Computed values

## [MoO(OH)(H2O)4]2+ in water, spin-1/2, in a distorted octahedral environment
B3LYP-D4/C-PCM with no outer waters results
length of the terminal Mo–oxo bond: 1.663 Å
r(Mo-OH): 1.886 Å
shortest Mo–Ow bond distance: 2.085 Å
longest Mo–OH2 bond length: 2.273 Å